DFT results

Within GW (G₀W₀@PBE), tetragonal ordered Mg0.5Zn0.5Se in P-4m2, no. 115 is found to have a computed band gap of 2.73 eV.
Within r2SCAN+rVV10, monoclinic WTiO5 in Pm, no. 6 (remark: doubtful: it includes the strain energy of another functional's geometry) is found to have a formation energy of -2.69 eV/atom.